Crystal; Case; Method; Remark; Bader charge of Zr (ground state) [e]; Bader charge of Zr (with the core hole, counting its charge) [e]
bare m-ZrO2(001) surface; "surface Zr atom (bonded to 4 O, and to Cl of the adsorbate; 0.5 Å below the adsorbate-free surface's top heavy atom) beside reacted MoO2Cl2 (split into ClMoO2 (on O and Zr) and Cl (on Zr)), coverage 0.93 per nm²"; r2SCAN on r2SCAN+rVV10 geometries; "the surface is metastable, as it has a lower form; other products may be lower"; 2.58; 2.61